{"compound": "ordered Zr₀.₂₅Ti₀.₇₅O₂", "space_group": "P2, #3", "system": "uniaxial strain ∥ [001]: +1.6%, transverse dimensions constant", "method": "SCAN", "remark": "doubtful", "mean electron mass [electron masses]": 4.36}